Calculated properties

Crystal  Space group  Theory  V/N [Å³ per atom]
Co1 Fe5 Si2  P-4m2, tetragonal  PBEsol  10.5